Calculated properties

Task: estimate the DFT-PBEsol result for ErPdO2 (R-3m).
Answer: formation energy from the elements -2.1 eV atom⁻¹

Q: What does MACE-MPA-0 (machine-learned potential) give for Ag2CoAu9 (C2/m)?
A: The formation energy from the elements is 0.0 eV atom⁻¹.

Task: estimate the DFT-PBEsol result for Ge₅Si₄C₃ (Pm).
Answer: density of states within about 0.4 eV of the Fermi energy 0.109 states/eV per atom

Q: What does MS-PBEl give for Pt₂Mo (Immm) (+2% biaxial strain parallel to (010))?
A: The calculated bandgap is 0.0 eV.

Task: estimate the PBEsol+DMFT result for MoCa₂O₄ (Cmce) (at 8 GPa).
Answer: calculated bandgap 0.0 eV

Q: What does DFT-r2SCAN give for NbGeO₄ (I4̄)?
A: The volume per atom is 22 Å^3/atom.

Q: What does PET-OMat-S (machine-learned potential) give for GaK₂H₅ (P4/mmm)?
A: The volume per atom is 16 Å^3/atom.

Q: What does EV93 give for Bi₄Lu₂O₉ (C2/m) (remark: doubtful)?
A: The harmonic average of the effective mass of holes over crystal directions is 2.932 m₀.

Task: estimate the PET-OMat-S+D3(BJ) (machine-learned potential) result for As2SeSBr2 (Pm) (remark: without LO-TO splitting).
Answer: ω_max(Γ) 313 cm^-1

Task: estimate the DFT-PBEsol result for CsIBr₆ (R3̄).
Answer: strong-absorption onset (α = 10 μm⁻¹) 1.751 eV, spectral reflectance at 589 nm 41.67 %, n at 589 nm 3.667 and 589 nm extinction coefficient 1.835

Q: What does optB88-vdW give for SrCuNiP2 (C2)?
A: The density of states within about 0.4 eV of the Fermi energy is 0.344 states/eV per atom.

Q: What does DFT-r2SCAN give for HgZn5 (P-62m)?
A: The volume per atom is 16 Å^3/atom.